Computed values

| Compound | Space group | Case | Theory | Remark | Work function [eV] | observed |
|---|---|---|---|---|---|---|
| Sb2Te3 | - | Br substituting for Te (6-fold site) in a sheet, 16.7% Br | GGA-PBE | - | 4.05 | - |
| nickel monosilicide | Pmmn | (100)-oriented surface, slab thickness = 17.7 Å | optB86b-vdW | - | 4.97 | NiSi (Pnma): work function = 4.82 eV |
| tantalum disulphide | - | neutral S-on-Ta antisite in a sheet, 36-atom supercell | r²SCAN | - | 5.22 | - |
| trigonal barium silicide | P3̄m1 | (112̄0)-oriented surface, slab thickness = 6.1 Å | GGA-PBEsol | - | 2.98 | - |
| TiNb₂CN₂ | I4mm | (110)-oriented surface, slab thickness = 8.8 Å | GGA-PBE | - | 3.21 | - |
| MgZrRuIn | P4mm | (110)-oriented surface, slab thickness = 6.9 Å | optB88-vdW | - | 3.93 | - |
| Bi₂In₂As₃Br₃ | Cm | freestanding sheet, 2 layers thick | DFT-LDA | doubtful | 5.28 | - |
| RuGe₂ | - | film with its surfaces parallel to the (111) planes, ≈14 Å thick, Ge → Si substitution at the outermost Ge sites | GGA-PBE | - | 4.81 | - |
| FeB-type TiSi | Pnma | (010) surface, 7.2 Å film | GGA-PBE | - | 3.90 | - |
| RuNiAl₂ | P4/mmm | (110)-oriented surface, slab thickness = 8.4 Å | vdW-DF-cx | - | 4.71 | - |
| TaNbN2 | Imm2 | (100) surface, 5.9 Å film | GGA-PBE | - | 4.20 | - |
| zinc tin antimonide | - | film with its surfaces parallel to the (001) planes, ≈14 Å thick, Sb → As substitution at the outermost Sb sites | HSE | - | 5.20 | - |